rev-vdW-DF2 run on Ir(111) + 1/4 ML O (fcc hollows, 2×2), band of the skeletal bend at C bonded to three C and Ru (the 2nd highest in wavenumber of 4 such; one mode per cell) at the reacting site after the step Ru(EtCp)2 → C14H17Ru* + H* (Ru(EtCp)2 dissociates at a C-H bond of an ethyl's CH3), cell area 1.0 nm² (remark: such values missed their lab check in r2SCAN+rVV10; the product may have lower forms) finished: ω_harm = 638 cm^-1
r2SCAN+rVV10 run on wurtzite AlN with 8.33% Mg and 8.33% Ti on the cation sublattice, (0001) layer under equibiaxial strain of -2%, one Al40Mg4Ti4N48 special quasi-random cell, domain-wall-free polarity inversion through the h-BN-like layered structure finished: mean displacement of the anion sublattice relative to the cation sublattice = 1.229 Å, mean effective charge of an anion over its switching displacement = -2.94 e